DFT results

Compound & Symmetry & Case & Theory & Remark & Result \\
\hline
HfO2 & Pca21 & Sr on Hf's site next to Ta on Hf's site, charge 0, spin 1/2, about C1 symmetry, nucleus: Sr with 8 O at 2.31 to 3.05 Å, part of the defect, 2.32 Å from the atom with the most spin & DD-PBE0 on HSE06 geometries & this charge is never the stable one; the electron may be partly the host's own & net spin on the atom (in its Voronoi cell) 0.022 electrons \\
rutile TiO2 & P42/mnm & Ag on Ti's site, charge 0, spin 1/2, about D2h symmetry, nucleus: Ag with 6 O at 2.00 to 2.09 Å, part of the defect and with the most spin & PBEsol on HSE06 geometries & this charge is never the stable one & net spin on the atom (in its Voronoi cell) 0.338 electrons \\
ordered Hf0.5Zr0.5O2 & Pc & complex of F substituting for O and Ga substituting for Hf, polar orthorhombic phase, Hf and Zr in alternate (001) planes, charge -1, spin 1/2, on the O site with 2 Hf and 1 Zr at a mean 2.11 Å, about C1 symmetry, nucleus: F with 1 Hf at 2.07 Å and 1 Zr at 2.20 Å, part of the defect, 2.54 Å from the atom with the most spin & HSE06 & this charge is never the stable one & net spin on the atom (in its Voronoi cell) 0.039 electrons; net s spin on the atom (in its PAW sphere) 0.003 electrons; net p spin on the atom (in its PAW sphere) 0.011 electrons \\
GaAs (gallium monoarsenide) & - & Co interstitial, charge +1, spin 1, about Td symmetry, nucleus: Co with 4 Ga at 2.57 Å and 6 As at 2.83 Å, part of the defect and with the most spin & r2SCAN on HSE06 geometries & - & net spin on the atom (in its Voronoi cell) 1.823 electrons \\
4H-carborundum & - & complex of B substituting for C and Si on the C site, 4H polytype, charge 0, spin 1/2, on the quasi-cubic site of C and the quasi-cubic site of C, about C1 symmetry, nucleus: Si with 3 C at 1.87 to 1.88 Å and 1 Si at 2.20 Å, 4.91 Å from the atom with the most spin & DD-PBE0 on HSE06 geometries & - & net spin on the atom (in its Voronoi cell) 0.060 electrons \\
rutile SnO2 & P42/mnm & Pt on Sn's site, charge +1, spin 1/2, about D2h symmetry, nucleus: Sn with 6 O at 2.06 to 2.08 Å, 3.2 Å from the atom with the most spin, mean of 2 alike & r2SCAN on HSE06 geometries & - & net spin on the atom (in its Voronoi cell) -0.001 electrons \\
Ge (germanium) & - & Sb-vacancy complex, at the measured lattice, charge 0, spin 1/2, about Cs symmetry, nucleus: Ge with 3 Ge at 2.47 Å, with the most spin & HSE06 & - & net spin on the atom (in its Voronoi cell) 0.433 electrons; net s spin on the atom (in its PAW sphere) 0.050 electrons; net p spin on the atom (in its PAW sphere) 0.192 electrons; net d spin on the atom (in its PAW sphere) -0.001 electrons \\
diamond cubic Si & Fd-3m & Se on Si's site next to Zn on Si's site, charge +1, spin 1/2, about Cs symmetry, nucleus: Zn with 3 Si at 2.33 to 2.40 Å and 1 Se at 2.62 Å, part of the defect, 2.4 Å from the atom with the most spin & PBEsol on HSE06 geometries & probably depends on the cell's size & net spin on the atom (in its Voronoi cell) 0.074 electrons \\
GaP (gallium monophosphide) & - & Ga on the P site, charge +1, spin 3/2, about Td symmetry, nucleus: Ga with 4 P at 2.35 to 2.37 Å, 5.97 Å from the atom with the most spin, mean of 12 alike & r2SCAN on HSE06 geometries & the ground state is unsure & net spin on the atom (in its Voronoi cell) 0.017 electrons \\
InP (indium monophosphide) & - & Si substituting for P, charge 0, spin 1/2, about Cs symmetry, nucleus: P with 4 In at 2.56 to 2.59 Å, 4.14 Å from the atom with the most spin, mean of 2 alike & r2SCAN on HSE06 geometries & sensitive to the k-mesh & net spin on the atom (in its Voronoi cell) 0.053 electrons \\
beta-gallium sesquioxide & C2/m & Pd substituting for Ga, charge -1, spin 1, on the Ga site with 6 O at a mean 2.00 Å, about Cs symmetry, nucleus: Ga with 4 O at 1.84 Å, 3.29 Å from the atom with the most spin & HSE06 & - & net spin on the atom (in its Voronoi cell) 0.000 electrons; net d spin on the atom (in its PAW sphere) 0.001 electrons \\
zircon-type hafnium(IV) silicate & - & complex of F substituting for O and P substituting for Si, charge -1, spin 1/2, about C1 symmetry, nucleus: Si with 4 O at 1.66 to 1.74 Å and 1 P at 2.45 Å, 2.45 Å from the atom with the most spin & PBEsol on HSE06 geometries & this charge is never the stable one & net spin on the atom (in its Voronoi cell) 0.034 electrons \\
alpha-quartz SiO2 & P3221 & S on O's site next to a vacancy of Si, charge +1, spin 1/2, about C1 symmetry, nucleus: Si with 4 O at 1.58 to 1.82 Å, part of the defect, 5.61 Å from the atom with the most spin & PBEsol on HSE06 geometries & this charge is never the stable one & net spin on the atom (in its Voronoi cell) 0.000 electrons \\
corundum (aluminum(III) oxide) & - & complex of Cl substituting for O and Y substituting for Al, charge +2, spin 1/2, about C1 symmetry, nucleus: Y with 9 O at 2.07 to 3.01 Å and 1 Cl at 2.55 Å, part of the defect, 4.1 Å from the atom with the most spin & r2SCAN on HSE06 geometries & - & net spin on the atom (in its Voronoi cell) 0.010 electrons \\
cubic Y2O3 & Ia-3 & Sb on Y's site, charge -3, spin 1/2, on the Y site with 6 O at a mean 2.28 Å, about C2 symmetry, nucleus: Sb with 2 O at 2.15 to 2.16 Å, part of the defect and with the most spin & PBEsol on HSE06 geometries & this charge is never the stable one & net spin on the atom (in its Voronoi cell) 0.469 electrons \\
hexagonal lanthanum sesquioxide & - & complex of Si substituting for La and the O vacancy, charge 0, spin 1/2, on the O site with 4 La at a mean 2.39 Å, about Cs symmetry, nucleus: Si with 3 O at 1.71 to 1.74 Å, part of the defect, 3.96 Å from the atom with the most spin & DD-PBE0 on HSE06 geometries & this charge is never the stable one & net spin on the atom (in its Voronoi cell) 0.019 electrons \\
monoclinic ZrO2 & P21/c & Tc on Zr's site, charge 0, spin 3/2, about C1 symmetry, nucleus: Tc with 6 O at 1.94 to 2.16 Å, part of the defect and with the most spin & HSE06 & - & net spin on the atom (in its Voronoi cell) 2.449 electrons; net s spin on the atom (in its PAW sphere) 0.010 electrons; net p spin on the atom (in its PAW sphere) 0.009 electrons; net d spin on the atom (in its PAW sphere) 2.311 electrons; net f spin on the atom (in its PAW sphere) 0.002 electrons \\
zinc-blende Si0.5Ge0.5 & - & vanadium interstitial, an ordered alloy, charge +1, spin 2, about Td symmetry, nucleus: Si with 4 Ge at 2.40 Å, 6.06 Å from the atom with the most spin, mean of 12 alike & PBEsol on HSE06 geometries & the ground state is unsure; not a gapped ground state in this method & net spin on the atom (in its Voronoi cell) 0.013 electrons \\
β-trisilicon tetranitride & - & Os substituting for Si, charge +2, spin 1, about Cs symmetry, nucleus: Si with 4 N at 1.71 to 1.79 Å, 3.1 Å from the atom with the most spin, mean of 2 alike & PBEsol on HSE06 geometries & the ground state is unsure & net spin on the atom (in its Voronoi cell) 0.013 electrons \\
GaN (gallium mononitride) & - & complex of Mn substituting for Ga and interstitial N, charge 0, spin 5/2, about C1 symmetry, nucleus: Ga with 4 N at 1.92 to 1.96 Å, 3.13 Å from the atom with the most spin & PBEsol on HSE06 geometries & a state with opposed spins is lower; not HSE06's ground state & net spin on the atom (in its Voronoi cell) 0.013 electrons \\
c-diindium trioxide & - & Cd substituting for In, charge 0, spin 1/2, on the In site with 6 O at a mean 2.19 Å, about C2 symmetry, nucleus: In with 6 O at 2.13 to 2.24 Å, 2.24 Å from the atom with the most spin, mean of 2 alike & HSE06 & - & net spin on the atom (in its Voronoi cell) -0.004 electrons; net s spin on the atom (in its PAW sphere) -0.003 electrons; net p spin on the atom (in its PAW sphere) -0.003 electrons \\
C (carbon) & Fd-3m & substitutional Mn, charge 0, spin 1/2, about D2d symmetry, nucleus: C with 4 C at 1.51 to 1.55 Å, 2.56 Å from the atom with the most spin, mean of 8 alike & r2SCAN on HSE06 geometries & - & net spin on the atom (in its Voronoi cell) 0.004 electrons \\
wurtzite ZnO & P63mc & Ag on Zn's site next to Na on Zn's site, charge 0, spin 1, about Cs symmetry, nucleus: Zn with 4 O at 1.95 to 1.96 Å, 3.35 Å from the atom with the most spin, mean of 2 alike & r2SCAN on HSE06 geometries & - & net spin on the atom (in its Voronoi cell) 0.011 electrons \\
MgO (magnesium monoxide) & - & Hg substituting for Mg, charge +1, spin 1/2, about D4h symmetry, nucleus: Hg with 6 O at 2.17 to 2.29 Å, part of the defect and with the most spin & r2SCAN on HSE06 geometries & - & net spin on the atom (in its Voronoi cell) 0.228 electrons \\